{"formula": "(2×1)-reconstructed Si0.5Ge0.5(100) surface with one H bonded to each dimer atom and 1.6 HCl per nm² added afterward", "case": "recoil ejection of SiH2 from the surface, kick along the outward normal to the group SiH2 as a whole, which has 1 Si-Si and 1 Si-Ge bonds to the surface and whose Si lies 1.87 Å below the highest atom, 1.22 nm² cell at 0 K, one trajectory after a recoil of 5.673 eV", "xc": "r2SCAN molecular dynamics", "out-of-plane translational kinetic energy of the SiH2 group at time 8.95 fs [eV]": 4.80, "out-of-plane translational kinetic energy of the SiH2 group at time 19.46 fs [eV]": 3.04, "out-of-plane translational kinetic energy of the SiH2 group at time 33.43 fs [eV]": 1.39, "out-of-plane translational kinetic energy of the SiH2 group at time 52.35 fs [eV]": 0.58, "out-of-plane translational kinetic energy of the SiH2 group at time 85.35 fs [eV]": 0.26, "out-of-plane translational kinetic energy of the SiH2 group at time 131.55 fs [eV]": 0.14}